[r2SCAN-L] Ge2SnSSe2 [Imm2] (remark: doubtful: the gap is so narrow that the bands may be crossed or inverted): theoretical smallest direct gap = 0.037 eV
[r2SCAN meta-GGA] Pd7 Ta1 [Fm-3m]: density = 12.71 g/cm³, mean distance to the nearest neighbour = 2.776 Å, lattice constant a = 7.852 Å, mean distance from the Pd site to its 12 nearest neighbours = 2.776 Å
[HSE06 hybrid DFT] Cu1 La3 Pb1 Se7 [P63]: theoretical smallest direct gap = 1.234 eV
[DFT-LDA] RbCuCrTe2 [I-4m2]: density of states within about 0.2 eV of the Fermi level = 0.438 states/eV per atom, spin polarisation near the Fermi level = 100 %, largest spin moment on one atom = 3.650 μB
[DFT (PBEsol)] Mn2Pd4InSn [R-3m], spins ferromagnetic: magnetic moment = 1.04 μB/atom
[DFT (PBEsol)] Ag1 Au2 In2 Ni1 [R3m]: density of states within about 0.2 eV of the Fermi level = 0.522 states/eV per atom
[r2SCAN meta-GGA] Mg1 O6 Sn1 Y2 [P-6m2]: theoretical smallest direct gap = 1.462 eV
[r2SCAN meta-GGA] C4 N1 Nb5 [R-3m], pressure: 2.5 GPa: density of states within about 0.2 eV of the Fermi level = 0.368 states/eV per atom
[HLE17] rock-salt CaO [Fm-3m]: hole mass (harmonic mean over directions) = 1.035 m_e
[PET-OMat-S (machine-learned potential)] Cl6 Hf2 Li1 [P-31m]: lowest optical phonon at the zone centre (negative if imaginary) = -56.64 cm⁻¹
[r2SCAN meta-GGA] ZrSn5N8 [R-3m]: density = 7.083 g/cm³, mean distance to the nearest neighbour = 2.120 Å, lattice constant a = 6.438 Å, lattice constant c = 15.61 Å, mean distance from the Zr site to its 6 nearest neighbours = 2.201 Å
[r2SCAN+D3(BJ)] C10H10Cl4N2Pt [C2/m], pressure: 3 GPa: theoretical band gap = 1.12 eV